compound & symmetry & case & method & remark & result \\
\hline
α-Al2O3 & #167 & Fe_i, net magnetization 0 μB (q = +2), 1 μB (q = +1), metastable geometry for q = +1 & HSE06 hybrid DFT & the spin is unsure; a lower electronic state was found; such energies were too low in their lab check & vertical photoluminescence energy for electron capture at charge +2 1.50 eV; vertical absorption energy for exciting an electron from the defect at charge +1 to the conduction band 4.76 eV; photon energy of vertical emission on hole capture at charge +1, if radiative 3.36 eV; E_opt (vertical), hole photoionization to the valence band from charge +2 6.61 eV \\
monoclinic HfO2 & P21/c & C on O's site next to Sn on Hf's site, on the O site with 3 Hf neighbours at a mean 2.08 Å, net spin 0 μB at charge +2 and 1 μB at charge +1, in a metastable form at charge +2 & HISS & a lower electronic state was found; one charge is never the lowest (negative U); such values missed their lab check & vertical photoluminescence energy for electron capture at charge +2 2.36 eV; vertical absorption energy for exciting an electron from the defect at charge +1 to the conduction band 5.17 eV \\
4H-SiC & #186 & Si_C–F_i, C k-site, spin moment 1 μB at q = +2, 0 μB at q = +1, not the ground-state structure at q = +2 but a metastable one & DD-r2SCAN & one charge is never the lowest (negative U); such values missed their lab check & vertical photoluminescence energy for electron capture at charge +2 2.86 eV; E_opt (vertical), hole photoionization to the valence band from charge +2 0.64 eV \\